{"formula": "barium tetrafluoroborate (Ba(BF4)2)", "sg": "C2/m, #12", "xc": "r²SCAN+rVV10", "net magnetization [μB/atom]": 0.00}
{"formula": "Ca3Au2Zn2P4 (calcium gold zinc phosphide)", "sg": "P-3m1, #164", "xc": "r²SCAN+rVV10", "net magnetization [μB/atom]": 0.00}
{"formula": "InBi3 intermetallic", "sg": "Im-3m, #229", "xc": "r²SCAN", "net magnetization [μB/atom]": 0.00}
{"formula": "BaSm2NiO5", "sg": "Immm", "xc": "r²SCAN+U", "remark": "4f moments left out", "net magnetization [μB/atom]": 0.00}
{"formula": "NaPtH3 (sodium platinum hydride)", "sg": "Pm-3m, #221", "xc": "PBEsol", "net magnetization [μB/atom]": 0.00}
{"formula": "Pd4PtHgSe", "sg": "P4/mmm", "xc": "r²SCAN", "net magnetization [μB/atom]": 0.00}
{"formula": "CsPbAs (cesium lead arsenide)", "sg": "Imm2, #44", "xc": "r²SCAN+rVV10", "net magnetization [μB/atom]": 0.00}
{"formula": "Si(OH)2F2", "sg": "P21/c", "xc": "r²SCAN+rVV10", "net magnetization [μB/atom]": 0.00}
{"formula": "Sr2CaUO6", "sg": "P21/c", "xc": "r²SCAN", "net magnetization [μB/atom]": 0.00}
{"formula": "K2Cu3S3 (potassium copper sulfide)", "sg": "P63/mcm, #193", "xc": "r²SCAN+rVV10", "net magnetization [μB/atom]": 0.00}
{"formula": "gold monochloride (AuCl)", "sg": "I41/amd, #141", "xc": "vdW-DF-cx", "net magnetization [μB/atom]": 0.00}
{"formula": "BaAg2Sb2 (barium silver antimonide)", "sg": "C2/m, #12", "xc": "r²SCAN+rVV10", "net magnetization [μB/atom]": 0.00}
{"formula": "bromine pentafluoride (BrF5)", "sg": "I4, #79", "xc": "r²SCAN", "net magnetization [μB/atom]": 0.00}
{"formula": "Rb3PSe4", "sg": "R3c, #161", "xc": "r²SCAN", "net magnetization [μB/atom]": 0.00}
{"formula": "CsHTe·H2O", "sg": "Cm, #8", "xc": "r²SCAN", "net magnetization [μB/atom]": 0.00}
{"formula": "Ba2CaLaBi3 intermetallic", "sg": "P213, #198", "xc": "r²SCAN", "net magnetization [μB/atom]": 0.00}
{"formula": "α-anhydrous borax", "sg": "P-1, #2", "xc": "r²SCAN+rVV10", "net magnetization [μB/atom]": 0.00}
{"formula": "Zr2CSe MAX phase", "xc": "PBEsol", "net magnetization [μB/atom]": 0.00}
{"formula": "Sn2BrF3", "sg": "P213", "xc": "r²SCAN", "net magnetization [μB/atom]": 0.00}
{"formula": "ThBi3 intermetallic", "sg": "Pm-3m, #221", "xc": "r²SCAN+rVV10", "net magnetization [μB/atom]": 0.00}
{"formula": "ThNi5 intermetallic", "sg": "P6/mmm, #191", "xc": "r²SCAN", "net magnetization [μB/atom]": 0.23}
{"formula": "CsGaO2", "sg": "Ima2", "xc": "r²SCAN", "net magnetization [μB/atom]": 0.00}
{"formula": "GeBrF3", "sg": "I4mm", "xc": "rev-vdW-DF2", "net magnetization [μB/atom]": 0.00}
{"formula": "cubic calcium hexafluorozirconate", "xc": "r²SCAN+rVV10", "net magnetization [μB/atom]": 0.00}